Simulation summary

[DFT (r2SCAN)] TiN [Fm-3m], cleavage through a sheet of Sc on Ti sites in the (100) plane, 2.79 Sc per nm² or 1 per 4 primitive cells of the plane, neutral cell, cut between atomic planes 2.12 Å apart, with Ti and N outermost on both sides (remark: not checked against measurements): change in the work of rigid separation from the pure host value, per scandium atom = -0.41 eV, maximum traction under rigid separation = 30.1 GPa, relative change in peak traction with respect to the pure crystal = -6.0 %